Simulation summary

Formula; Space group; Method; Result
Al3ZnFe2; P4/mmm; r2SCAN meta-GGA; "shortest Fe–Al bond length 2.44 Å; shortest Zn–Al bond length 2.68 Å"
BiCu3O8Se2Cl francisite; -; r2SCAN+rVV10; "stiffness coefficient c11 117 GPa; stiffness coefficient c12 74.5 GPa; stiffness coefficient c13 39.8 GPa; stiffness coefficient c22 132 GPa; stiffness coefficient c23 31.7 GPa; stiffness coefficient c33 81.6 GPa"
NaCeBr4; C2/m; r2SCAN+rVV10; conduction-band effective mass 25.00 m_e
V2Fe3Si; P63/mmc; r2SCAN meta-GGA; "stiffness coefficient c11 362 GPa; stiffness coefficient c12 82.4 GPa; stiffness coefficient c13 50.3 GPa; stiffness coefficient c33 322 GPa; stiffness coefficient c44 77.8 GPa"
Li2PbPuSe4; P2/m; r2SCAN shifted to the HSE06 gap; "long-wavelength refractive index 3.44; electronic dielectric constant 11.9; index of refraction n for 589 nm light 2.89; zero-frequency electronic birefringence Δn(0) 0.649; birefringence at a wavelength of 589 nm 0.322; direct absorption edge (α = 1 μm⁻¹) 0.52 eV"
FeCrB2; Pmc21; r2SCAN meta-GGA; "magnetic moment on the chromium atom 1.53 Bohr magnetons; magnetic moment on the iron atom 2.10 Bohr magnetons"
CsCdCmTe3; Cmcm; r2SCAN+rVV10; abs(ms) on Cm (SOC) 6.68 Bohr magnetons
CuPbRbCl4; P21/m; r2SCAN+rVV10; "principal component of the electric field gradient at the rubidium site -2.47 ×10²¹ V/m²; electric field gradient asymmetry η at the rubidium nucleus 0.10; magnitude of e²qQ/h at the Rb site 7.99 MHz; Rb NQR frequency ν_NQR (highest line) 4.00 MHz; principal component of the electric field gradient at the lead site 14.4 ×10²¹ V/m²; electric field gradient asymmetry η at the lead nucleus 0.46"
IrRh2O6; P42/mnm; r2SCAN meta-GGA; "magnitude of the Ir spin magnetic moment with spin-orbit coupling 0.00 Bohr magnetons; total spin moment (SOC included) 0.00 μB per formula unit"
Ta2Mo3; R-3m; r2SCAN meta-GGA; DOS at the Fermi level (SOC included) 0.42 per eV per atom
SnPd12Mg3; P4/mmm; r2SCAN meta-GGA; "real part of the relative permittivity at 633 nm -5.7; imaginary permittivity ε″ at 633 nm 20"
AlZnON; Pca21; r2SCAN meta-GGA; "stiffness coefficient c11 307 GPa; stiffness coefficient c12 127 GPa; stiffness coefficient c13 102 GPa; stiffness coefficient c22 303 GPa; stiffness coefficient c23 103 GPa; stiffness coefficient c33 315 GPa"